Calculated properties

Au1 S1 Sc4 Se2 in P2/m; r²SCAN; D(EF) 0.58 per eV per atom
Cr5 Rb1 Te8 in C2/m; r2SCAN+rVV10; D(EF) 0.23 per eV per atom
Ag1 Al8 Pd2 in C2/m; r²SCAN; D(EF) 0.20 per eV per atom
Cu4 Mg1 Pd7 in P-1; r²SCAN; D(EF) 0.37 per eV per atom
N1 O2 Zr5 in C2/c; r²SCAN; D(EF) 0.43 per eV per atom
Ga1 Mn1 Pd5 in P4/mmm; r²SCAN; D(EF) 0.44 per eV per atom
Au4 Ca1 Ga1 Mg2 in R-3m; r²SCAN; D(EF) 0.33 per eV per atom
Mg2Rh3Ge in Cmmm; r²SCAN; D(EF) 0.22 per eV per atom
C2 Fe1 Tb1 in Amm2; r²SCAN; D(EF) 0.033 per eV per atom
Cr1 Fe2 Pd6 in Fmmm; r²SCAN; D(EF) 0.60 per eV per atom
Co4 Hf1 In1 in F-43m; r²SCAN; D(EF) 1.40 per eV per atom
Al1 Mg1 Zn1 in P-62m; r²SCAN; D(EF) 0.32 per eV per atom
Ga1 In3 Sr4 in Pmm2; r²SCAN; D(EF) 0.52 per eV per atom
Fe2 O4 Yb1 in C2/m; r2SCAN+U; D(EF) 0.68 per eV per atom
Al1 Ni6 Sn1 in P4/mmm; r²SCAN; D(EF) 0.41 per eV per atom
Ca1 Pt5 Sc4 in P4/mmm; r²SCAN; D(EF) 0.48 per eV per atom
C3 Fe3 Mn4 Sc2 in C2/c; r²SCAN; D(EF) 0.46 per eV per atom
Ca2 In9 Sn1 in P4/mmm; r²SCAN; D(EF) 0.41 per eV per atom
Sr2Ir2Ga3 in C2/m; r²SCAN; D(EF) 0.42 per eV per atom
Ag1 Ca5 In4 in P4/mmm; r²SCAN; D(EF) 0.48 per eV per atom
Pd1 Si2 Y1 in Pnma; r²SCAN; D(EF) 0.30 per eV per atom
La4AuGaO in Cmcm; r²SCAN; D(EF) 0.26 per eV per atom
Au1 K2 in I4/mcm; r²SCAN; D(EF) 0.41 per eV per atom
Cu2 Li1 P2 Tb1 in P-3m1; r²SCAN; D(EF) 0.056 per eV per atom
ScTiFeCo in F-43m; r²SCAN; D(EF) 0.27 per eV per atom
BaBi3Sb in P-1; r2SCAN+rVV10; D(EF) 0.37 per eV per atom
Au4 Ba4 Sr1 in C2/m; r²SCAN; D(EF) 0.69 per eV per atom
La4CuN in Pmmn; r²SCAN; D(EF) 0.88 per eV per atom
Au1 O1 Zr2 in Cmcm; r²SCAN; D(EF) 0.53 per eV per atom
Co2 Sb1 Sc1 in Fm-3m; r²SCAN; D(EF) 0.16 per eV per atom
Fe1 Ni5 Ti6 in P2/m; r²SCAN; D(EF) 0.93 per eV per atom
NiPtCuIn in F-43m; r²SCAN; D(EF) 0.52 per eV per atom